[RPBE//rev-vdW-DF2] step in which adsorbed (CH₃)₃CNH₂ and adsorbed O react to give adsorbed (CH₃)₃CNH and adsorbed OH on Mo(110) (remark: a lower minimum lies just before the saddle): activation barrier from the separately adsorbed reactants = 1.04 eV